Calculated properties

1. Sc3CoB2C2 (Imm2, No. 44), +1% (010) biaxial strain: DFT-PBEsol largest Co–ligand distance in the first coordination shell 2.059 Å, strain perpendicular to the (010) plane -1.071 %
2. CoPt2NiSi4 (Pm), +1% biaxial strain in the (001) plane: DFT-PBE largest Co–ligand distance in the first coordination shell 2.835 Å, strain perpendicular to the (001) plane -0.865 %